crystal, system, method, remark, result
the aqueous cleavage of the Si-Ge bond of SiHF2-GeH3 (a cluster model of SiGe) by F⁻, "3 further explicit waters, etchant at 1 mol/L, associative path", DLPNO-CCSD(T)/CBS//B3LYP-D4 plus ωB97M-V/SMD solvation, this method missed its lab check; the change with temperature is unreliable; ωB97M-V's barriers for Ge and SiGe are far above those from measured etch rates, "log₁₀(k_TST/s⁻¹) per bond (80 °C, [etchant] = 1 M) 4.1"
hydrolysis of the Si–O bond of Si(CH3)2F-OSiH3 (a low-k organosilicate cluster model) in aqueous solution, "associative pathway in pure water, 3 extra explicit H2O", ωB97M-V/C-PCM//B3LYP-D4, this method missed its lab check; the change with temperature is unreliable; a lower path may exist, "log10 k (Eyring, per bond, k in s⁻¹, 80 °C, pure water) -5.9; log10 k (Eyring, per bond, k in s⁻¹, 160 °C, pure water) -4.1"
reaction in which HO2⁻ in water oxidizes the silicon–silicon bond of the Si model cluster Si(SiH3)2(OH)-SiH3, "multi-step oxidation in 1 M etchant, no added explicit water molecules", DLPNO-CCSD(T)/CBS//B3LYP-D4 plus ωB97M-V/SMD solvation, "this method missed its lab check; the change with temperature is unreliable; with so few waters the separated reactants lie too high, so the etchant seems too reactive", "log₁₀(k_TST/s⁻¹) per bond (80 °C, [etchant] = 1 M) 6.4"
cleavage of the Si–O bond in Si(CH3)3-OSi(OH)3 (a model cluster for a silylated oxide or low-k dielectric) by aqueous H2F3⁻, "microsolvated by 3 additional H2O, c(etchant) = 1 mol/L, direct path without an adduct", LC-ωPBE-D3(BJ)/SMD//B3LYP-D4, this method missed its lab check; the change with temperature is unreliable, "log₁₀(k_TST/s⁻¹) per bond (80 °C, [etchant] = 1 M) -1.7"
the aqueous cleavage of the Ga-O bond of Ga(OH)2(H2O)-OGa(OH)2(H2O) (a cluster model of Ga2O3) by HF with H3O⁺, "3 further explicit waters, etchant at 1 mol/L, its parts already together, a path on which the metal first binds the new group", LC-ωPBE-D3(BJ)/SMD//B3LYP-D4, "this method missed its lab check; the change with temperature is unreliable; the metal has fewer neighbors than in many solids, so may react far more easily than its film; the metal may hold too few waters; ωB97M-V's barriers on metals are below measured ones; forms with a further bridge, which can be much lower, were left out", per-bond log10 TST rate (rate in s⁻¹) for 1 M preassociated etchant at T = 80 °C 5.5
"silicon nitride Si-N scission by OH⁻ with N(CH3)4⁺ (aqueous, cluster model Si(NHSiH3)2F-NHSiH3)", "extra explicit H2O: 3, etchant: 1 mol/L, preassociated, mechanism: associative", LC-ωPBE-D3(BJ)/SMD//B3LYP-D4, this method missed its lab check; the change with temperature is unreliable; ωB97M-V's Si-N barriers are far below those from measured etch rates, per-bond log10 TST rate (rate in s⁻¹) for 1 M preassociated etchant at T = 80 °C 5.4
aqueous-phase scission of the tantalum–oxygen bond in TaO(OH)2-OTaO(OH)2 (a molecular model for Ta2O5) by H2O2 (whose oxygen–oxygen bond stays intact), "pathway with the entering group first bound to the metal, at 1 M etchant with 3 more explicit waters", LC-ωPBE-D3(BJ)/SMD//B3LYP-D4, "this method missed its lab check; the change with temperature is unreliable; the metal has fewer neighbors than in many solids, so may react far more easily than its film; the metal may hold too few waters; ωB97M-V's barriers on metals are below measured ones; forms with a further bridge, which can be much lower, were left out", "log₁₀(k_TST/s⁻¹) per bond (80 °C, [etchant] = 1 M) 3.5"
Si-Si bond oxidation by H2O2 in water (silicon cluster model SiH2(OH)-SiH3), "1 M etchant, +3 explicit H2O, multi-step oxidation", DLPNO-CCSD(T)/CBS//B3LYP-D4 plus ωB97M-V/SMD solvation, this method missed its lab check; the change with temperature is unreliable, "log₁₀(k_TST/s⁻¹) per bond (80 °C, [etchant] = 1 M) -2.2"
rupture of the Si–N linkage upon OH⁻ attack on Si(NH2)2F–NHSiH3 (a molecular model of silicon nitride) in aqueous media, "no further explicit waters, etchant at 1 mol/L, associative path", r²SCAN-D4/SMD//B3LYP-D4, "this method missed its lab check; the change with temperature is unreliable; with so few waters the separated reactants lie too high, so the etchant seems too reactive; ωB97M-V's Si-N barriers are far below those from measured etch rates", "log₁₀(k_TST/s⁻¹) per bond (80 °C, [etchant] = 1 M) 3.3"
the aqueous cleavage of the Si-O bond of Si(OSiH3)2(OH)-OSiH3 (a cluster model of SiO2) by HF2⁻, "3 further explicit waters, etchant at 1 mol/L, associative path", ωB97M-V/C-PCM//B3LYP-D4, this method missed its lab check; the change with temperature is unreliable, "log₁₀(k_TST/s⁻¹) per bond (80 °C, [etchant] = 1 M) 4.0"
HF-mediated Mo–O bond scission in the MoO3 model cluster MoO2(OH)-OMoO2OH in water, "pathway with the entering group first bound to the metal, at 1 M etchant with 3 more explicit waters", LC-ωPBE-D3(BJ)/SMD//B3LYP-D4, "this method missed its lab check; the change with temperature is unreliable; the metal has fewer neighbors than in many solids, so may react far more easily than its film; the metal may hold too few waters; ωB97M-V's barriers on metals are below measured ones; forms with a further bridge, which can be much lower, were left out", "log₁₀(k_TST/s⁻¹) per bond (80 °C, [etchant] = 1 M) 3.6"
"Si-Cl hydrolysis (aq., HF-assisted, SiH(SiH3)2-Cl cluster for post-halogen-etch Si)", "3 additional explicit water molecules, 1 M etchant, associative mechanism", DLPNO-CCSD(T)/CBS//B3LYP-D4 plus ωB97M-V/SMD solvation, "this method missed its lab check; the change with temperature is unreliable; rough, as its top isn't a saddle", "log₁₀(k_TST/s⁻¹) per bond (80 °C, [etchant] = 1 M) 4.0"
acid hydrolysis of the Si-N bond in the silicon oxynitride cluster model Si(OSiH3)(NH2)2-NHSiH3 by aqueous H3O⁺, "3 additional explicit water molecules, 1 M etchant, associative mechanism", LC-ωPBE-D3(BJ)/SMD//B3LYP-D4, "this method missed its lab check; the change with temperature is unreliable; probably overstates the barrier, as another protonated group would leave first; ωB97M-V's Si-N barriers are far below those from measured etch rates", "log₁₀(k_TST/s⁻¹) per bond (80 °C, [etchant] = 1 M) 6.2; log₁₀(k_TST/s⁻¹) per bond (160 °C, [etchant] = 1 M) 7.0"
aqueous scission of the silicon–oxygen bond in Si(OSiH3)(OH)2-OSiH3 (a molecular model for SiO2) by HF in the presence of H3O⁺, "extra explicit H2O: 3, etchant: 1 mol/L, preassociated, mechanism: associative", DLPNO-CCSD(T)/CBS//B3LYP-D4 plus ωB97M-V/SMD solvation, this method missed its lab check; the change with temperature is unreliable, per-bond log10 TST rate (rate in s⁻¹) for 1 M preassociated etchant at T = 80 °C -0.5
rupture of the Si–Br bond of the post-halogen-etch silicon model cluster Si(SiH3)3–Br by H3PO4(aq), "3 additional explicit water molecules, 1 M etchant, associative mechanism", PBE0-D3(BJ)/SMD//B3LYP-D4, "this method missed its lab check; the change with temperature is unreliable; rough, as its top isn't a saddle", "log₁₀(k_TST/s⁻¹) per bond (80 °C, [etchant] = 1 M) 3.3; log₁₀(k_TST/s⁻¹) per bond (160 °C, [etchant] = 1 M) 3.3"
the aqueous cleavage of the Si-O bond of Si(OH)2F-OSi(OH)3 (a cluster model of SiO2) by water, "3 further explicit waters, in pure water, associative path", ωB97M-V/C-PCM//B3LYP-D4, this method missed its lab check; the change with temperature is unreliable, "log10 k (Eyring, per bond, k in s⁻¹, 80 °C, pure water) 3.3; log10 k (Eyring, per bond, k in s⁻¹, 160 °C, pure water) 3.0"
aqueous oxidation of the Si-Si bond of Si(OSiH3)(SiH3)(OH)-SiH3 (a cluster model of silicon with oxygen) by peracetic acid, "1 M etchant, +3 explicit H2O, multi-step oxidation", LC-ωPBE-D3(BJ)/SMD//B3LYP-D4, this method missed its lab check; the change with temperature is unreliable, "log₁₀(k_TST/s⁻¹) per bond (80 °C, [etchant] = 1 M) -3.0"
the aqueous cleavage of the Si-O bond of Si(OH)3-OZr(OH)3 (a cluster model of a silicate of Zr) by acid hydrolysis with H3O⁺, "3 further explicit waters, etchant at 1 mol/L, associative path", ωB97M-V/C-PCM//B3LYP-D4, "this method missed its lab check; the change with temperature is unreliable; the metal has fewer neighbors than in many solids, so may react far more easily than its film; the metal may hold too few waters; forms with a further bridge, which can be much lower, were left out", "log₁₀(k_TST/s⁻¹) per bond (80 °C, [etchant] = 1 M) 1.1; log₁₀(k_TST/s⁻¹) per bond (160 °C, [etchant] = 1 M) 3.1"
Ge-Sn bond oxidation in GeSn (modeled as a GeH3-SnH3 cluster) by peracetic acid (PAA) in aqueous solution, "microsolvated by 3 additional waters, 1 mol/L etchant, concerted oxidation", r²SCAN-D4/SMD//B3LYP-D4, "this method missed its lab check; the change with temperature is unreliable; B3LYP-D4 and ωB97M-V disagree, so the saddle may be misplaced", "log₁₀(k_TST/s⁻¹) per bond (80 °C, [etchant] = 1 M) -0.3"
Sn–N bond cleavage in Sn(OH)3-NHSn(OH)3 (a cluster model of an oxidized tin nitride surface) by HF2⁻ in aqueous solution, "pathway with the entering group first bound to the metal, at 1 M etchant with 3 more explicit waters", LC-ωPBE-D3(BJ)/SMD//B3LYP-D4, "this method missed its lab check; the change with temperature is unreliable; the metal has fewer neighbors than in many solids, so may react far more easily than its film; the metal may hold too few waters; ωB97M-V's barriers on metals are below measured ones; forms with a further bridge, which can be much lower, were left out", "log₁₀(k_TST/s⁻¹) per bond (80 °C, [etchant] = 1 M) 3.9"
wet-etch step in which aqueous OH⁻ with N(CH3)4⁺ cleaves the Ge-Ge bond of Ge(GeH3)(OH)2-GeH3 (cluster model of Ge), "extra explicit H2O: 3, etchant: 1 mol/L, preassociated, mechanism: associative", LC-ωPBE-D3(BJ)/SMD//B3LYP-D4, this method missed its lab check; the change with temperature is unreliable; ωB97M-V's barriers for Ge and SiGe are far above those from measured etch rates, per-bond log10 TST rate (rate in s⁻¹) for 1 M preassociated etchant at T = 80 °C 0.6
aqueous cleavage of the Si-O bond of SiF3-OAs(OH)2 (a cluster model of arsenic-doped oxide) by HF with H3O⁺, "extra explicit H2O: 3, etchant: 1 mol/L, preassociated, mechanism: associative", PBE0-D3(BJ)/SMD//B3LYP-D4, this method missed its lab check; the change with temperature is unreliable, per-bond log10 TST rate (rate in s⁻¹) for 1 M preassociated etchant at T = 80 °C 6.2
H2O2-driven Si–Ge bond oxidation involving H3O⁺ in aqueous medium for a cluster mimicking SiGe (SiH2(GeH3)-GeH3), "3 additional explicit water molecules, 1 M preassociated etchant, single-step oxidation", r²SCAN-D4/SMD//B3LYP-D4, this method missed its lab check; the change with temperature is unreliable; ωB97M-V's barriers for Ge and SiGe are far above those from measured etch rates, per-bond log10 TST rate (rate in s⁻¹) for 1 M preassociated etchant at T = 80 °C -2.9
Si-Si bond-breaking attack of OH⁻(aq) on the Si(OH)3-SiH3 cluster model of silicon, "6 additional explicit water molecules, 1 M etchant, associative mechanism", r²SCAN-D4/SMD//B3LYP-D4, this method missed its lab check; the change with temperature is unreliable, "log₁₀(k_TST/s⁻¹) per bond (80 °C, [etchant] = 1 M) 4.2"
ethylenediamine-promoted hydrolytic cleavage of the Si–N bond of SiF3-NHSiH3 (a cluster representing silicon nitride) in water, "3 additional explicit water molecules, 1 M etchant, associative mechanism", PBE0-D3(BJ)/SMD//B3LYP-D4, "this method missed its lab check; the change with temperature is unreliable; another path, with a much lower barrier, may be taken instead; ωB97M-V's Si-N barriers are far below those from measured etch rates", "log₁₀(k_TST/s⁻¹) per bond (80 °C, [etchant] = 1 M) 6.8"
ethylenediamine-promoted hydrolytic cleavage of the Si–N bond of Si(OH)3-NHSiH3 (a cluster representing silicon nitride) in water, "3 additional explicit water molecules, 1 M etchant, associative mechanism", r²SCAN-D4/SMD//B3LYP-D4, this method missed its lab check; the change with temperature is unreliable; ωB97M-V's Si-N barriers are far below those from measured etch rates, "log₁₀(k_TST/s⁻¹) per bond (80 °C, [etchant] = 1 M) 3.5"
OH⁻ attack on a Si(OH)3-NHSi(CH3)3 cluster representing SiCN with Si–N bond rupture in aqueous medium, "3 additional explicit water molecules, 1 M etchant, associative mechanism", PBE0-D3(BJ)/SMD//B3LYP-D4, this method missed its lab check; the change with temperature is unreliable; ωB97M-V's Si-N barriers are far below those from measured etch rates, "log₁₀(k_TST/s⁻¹) per bond (80 °C, [etchant] = 1 M) 3.0"
aqueous cleavage of the Hf-O bond of HfF3-OSi(OH)3 (a cluster model of a silicate of Hf) by water, "hydrolysis pathway, in pure water, 3 extra water molecules treated explicitly", LC-ωPBE-D3(BJ)/SMD//B3LYP-D4, "this method missed its lab check; the change with temperature is unreliable; rough, as its top isn't a saddle; the metal has fewer neighbors than in many solids, so may react far more easily than its film; the metal may hold too few waters; ωB97M-V's barriers on metals are below measured ones; forms with a further bridge, which can be much lower, were left out", "log10 k (Eyring, per bond, k in s⁻¹, 80 °C, pure water) 2.9; log10 k (Eyring, per bond, k in s⁻¹, 160 °C, pure water) 4.8"
"attack of HF2⁻, accompanied by NH4⁺, that cleaves the In–O bond of In(OH)2(H2O)-OIn(OH)2(H2O) (a molecular model of In2O3) in water", "explicit solvation by 3 extra waters, 1 molar etchant in preassociated form, bond from metal to entering group formed first", r²SCAN-D4/SMD//B3LYP-D4, "this method missed its lab check; the change with temperature is unreliable; rough, as its top isn't a saddle; the metal has fewer neighbors than in many solids, so may react far more easily than its film; the metal may hold too few waters; ωB97M-V's barriers on metals are below measured ones; forms with a further bridge, which can be much lower, were left out", per-bond log10 TST rate (rate in s⁻¹) for 1 M preassociated etchant at T = 80 °C 5.6
aqueous cleavage of the Si-O bond of Si(OCH3)2(CH2OC(O)(CH2CH2CH3))-OCH3 by OH⁻, "3 additional explicit water molecules, 1 M etchant, associative mechanism", ωB97M-V/C-PCM//B3LYP-D4, this method missed its lab check; the change with temperature is unreliable, "log₁₀(k_TST/s⁻¹) per bond (80 °C, [etchant] = 1 M) 2.0"
NH3-mediated Ge–O bond scission in the GeO2 model cluster Ge(OH)3-OGe(OH)3 in water, "3 additional explicit water molecules, 1 M etchant, associative mechanism", ωB97M-V/C-PCM//B3LYP-D4, this method missed its lab check; the change with temperature is unreliable, "log₁₀(k_TST/s⁻¹) per bond (80 °C, [etchant] = 1 M) 2.9"
the aqueous cleavage of the Si-N bond of Si(NH2)3-NHBH2 (a cluster model of SiBN) by water, "3 further explicit waters, in pure water, associative path", LC-ωPBE-D3(BJ)/SMD//B3LYP-D4, "this method missed its lab check; the change with temperature is unreliable; probably overstates the barrier, as another protonated group would leave first; ωB97M-V's Si-N barriers are far below those from measured etch rates", "log10 k (Eyring, per bond, k in s⁻¹, 80 °C, pure water) -2.7; log10 k (Eyring, per bond, k in s⁻¹, 160 °C, pure water) -0.1"